DFT results

monoclinic ordered Cd2P3I0.5Cl0.5 (#5) by revPBE -> calculated band-gap energy 1.19 eV
hexagonal ordered Hf0.25Zr0.75N (#187), biaxially strained by -1.5% in the (0001) plane by GGA-PBEsol -> calculated band-gap energy 0.00 eV
rhombohedral NaH6TeO6F (#146) by r²SCAN -> calculated band-gap energy 4.09 eV
BiSbTe3, sheet by PBE+D3(BJ) -> calculated band-gap energy 0.82 eV